Task: estimate the DFT (r2SCAN) result for Re$_{2}$W (#194) (ISPIN = 1).
Answer: formation energy 0.19 eV/atom

Task: estimate the DFT (r2SCAN) result for Ti$_{3}$N$_{4}$ (titanium(IV) nitride) (#13).
Answer: formation energy -1.59 eV/atom

Q: What does r2SCAN+rVV10 give for Tl2CrCl4 (Cmce)?
A: The formation energy is -1.33 eV/atom.

Task: estimate the DFT (r2SCAN) result for BaGaGe (P-6m2).
Answer: formation energy -0.64 eV/atom

Task: estimate the DFT (r2SCAN) result for Ba$_{4}$MgO$_{5}$ (#129).
Answer: formation energy -2.79 eV/atom

Q: What does hybrid DFT (HSE06) give for AuF$_{5}$Pd (#2)?
A: The formation energy is -1.20 eV/atom.

Task: estimate the DFT-PBE result for Ba2PtPb (Cmcm).
Answer: formation energy -0.55 eV/atom

Task: estimate the DFT (r2SCAN) result for Cs3Bi (Pm-3m).
Answer: formation energy -0.29 eV/atom